{"formula": "amorphous SiO2 with 4.1 OH per 100 Å² of surface", "case": "reaction O-[C6H15Si]* + MoCl5 → O-MoCl4* + [C6H15Si]Cl at a full inhibitor layer of butyl(dimethylamino)dimethylsilane (bound by SiMe2(nBu)(NMe2) + H* → SiC6H15* + C2H7N; 2.1 per nm²), 10 Pa gas pressure, 1.45 nm² cell", "xc": "transition-state theory on r²SCAN+rVV10", "remark": "not checked against measurements; an unconfirmed saddle; one patch of a glass that a learned potential made; the separated products may be too high; the slab has a lower form; with estimated vibrations", "log10 of the net turnover frequency in s⁻¹ at 250 °C, neglecting competing reactions": -17.1, "log10 of the net turnover frequency in s⁻¹ at 400 °C, neglecting competing reactions": -13.4, "log10 of the net turnover frequency in s⁻¹ at 550 °C, neglecting competing reactions": -11.1}
{"formula": "amorphous HfO2 with 6.7 OH per 100 Å² of surface", "case": "reaction Hf(NMe2)4 → HfC8H24N4(H)* (in which the surface's O-H bond parts, with what it took from the surface in brackets; Hf(NMe2)4 = tetrakis(dimethylamido)hafnium) at a full inhibitor layer of benzenethiol (bound by PhSH + OH* → C6H5S* + H2O; 4.2 per nm²), 10 Pa gas pressure, 1.19 nm² cell", "xc": "transition-state theory on rev-vdW-DF2//r²SCAN+rVV10", "remark": "not checked against measurements; a product has no bond to the surface, and might desorb; an unconfirmed saddle; one patch of a glass that a learned potential made; other bonds change too; the product can fall back, so it assumes a further step that takes 1 s; with estimated vibrations", "log10 of the net turnover frequency in s⁻¹ at 150 °C, neglecting competing reactions": -28.4, "log10 of the net turnover frequency in s⁻¹ at 250 °C, neglecting competing reactions": -24.0, "log10 of the net turnover frequency in s⁻¹ at 350 °C, neglecting competing reactions": -21.9}
{"formula": "β-Si3N4(0001) with mixed OH/NH termination (6.0 and 6.0 groups per nm², respectively)", "case": "reaction O-H* + HfCpCl3 → O-HfCl3* + CpH (HfCpCl3 = trichloro(cyclopentadienyl)hafnium), 10 Pa gas pressure, 1.50 nm² cell", "xc": "transition-state theory on r²SCAN+rVV10", "remark": "this method missed its lab check on sticking probabilities; includes a surface proton's move; the slab has a lower form; with estimated vibrations", "log10 of the net turnover frequency in s⁻¹ at 150 °C, neglecting competing reactions": -7.6, "log10 of the net turnover frequency in s⁻¹ at 250 °C, neglecting competing reactions": -6.5, "log10 of the net turnover frequency in s⁻¹ at 350 °C, neglecting competing reactions": -5.8, "log10 of the net turnover frequency in s⁻¹ at 450 °C, neglecting competing reactions": -5.2}
{"formula": "bare (0001) face of ruthenium", "case": "reaction Ru(cymene)(chd) → Ru(cymene)* + chd* (Ru(cymene)(chd) = (1,3-cyclohexadiene)(p-cymene)ruthenium) at a full inhibitor layer of acetic acid (bound by AcOH → C2H3O2* + ½ H2; 7.6 per nm²), less one molecule per cell,, 10 Pa gas pressure, 1.57 nm² cell", "xc": "transition-state theory on r²SCAN+rVV10", "remark": "not checked against measurements; a surface atom is drawn up, over an unknown barrier; from a constrained structure, not a true saddle; its electronic state is in doubt; the final products' energy is unknown; with estimated vibrations", "log10 of the net turnover frequency in s⁻¹ at 150 °C, neglecting competing reactions": -81.0, "log10 of the net turnover frequency in s⁻¹ at 250 °C, neglecting competing reactions": -66.1, "log10 of the net turnover frequency in s⁻¹ at 350 °C, neglecting competing reactions": -55.9}
{"formula": "amorphous Al2O3 with 7.2 OH per 100 Å² of surface", "case": "reaction O-H* + MoO2Cl2 → O-MoO2Cl* + HCl at a full inhibitor layer of 1-octanethiol (bound by OctSH + OH* → C8H17S* + H2O; 4.5 per nm²), less one molecule per cell,, 10 Pa gas pressure, 1.11 nm² cell", "xc": "transition-state theory on HSE06-D3(BJ)//r²SCAN+rVV10", "remark": "not checked against measurements; one patch of a glass that a learned potential made; the slab has a lower form; with estimated vibrations", "log10 of the net turnover frequency in s⁻¹ at 250 °C, neglecting competing reactions": 0.6, "log10 of the net turnover frequency in s⁻¹ at 400 °C, neglecting competing reactions": 0.4, "log10 of the net turnover frequency in s⁻¹ at 550 °C, neglecting competing reactions": 0.3}
{"formula": "bare TiN(100)", "case": "reaction benzotriazole → C6H5N3* (with its ring open), 1.16 nm² cell, gas at 10 Pa", "xc": "transition-state theory on optB88-vdW//r²SCAN+rVV10", "remark": "r2SCAN+rVV10 missed its lab check on sticking probabilities; the product can fall back, so it assumes a further step that takes 1 s", "log10 of the net turnover frequency in s⁻¹ at 150 °C, neglecting competing reactions": 4.4, "log10 of the net turnover frequency in s⁻¹ at 250 °C, neglecting competing reactions": 4.2, "log10 of the net turnover frequency in s⁻¹ at 350 °C, neglecting competing reactions": 2.2, "log10 of the net turnover frequency in s⁻¹ at 450 °C, neglecting competing reactions": 0.0}
{"formula": "bare (110) face of tungsten", "case": "reaction Hf(NMe2)4 → C8H23HfN4* + H* (by C-H scission; Hf(NMe2)4 = tetrakis(dimethylamido)hafnium) at a full inhibitor layer of 1,3-diisopropylimidazol-2-ylidene (bound by IiPr → C9H15N2* + ½ H2; 1.3 per nm²), less one molecule per cell,, 10 Pa gas pressure, 1.48 nm² cell", "xc": "transition-state theory on optB88-vdW//r²SCAN+rVV10", "remark": "not checked against measurements; an unconfirmed saddle; its electronic state is in doubt; with estimated vibrations", "log10 of the net turnover frequency in s⁻¹ at 150 °C, neglecting competing reactions": 4.1, "log10 of the net turnover frequency in s⁻¹ at 250 °C, neglecting competing reactions": 4.1, "log10 of the net turnover frequency in s⁻¹ at 350 °C, neglecting competing reactions": 4.0}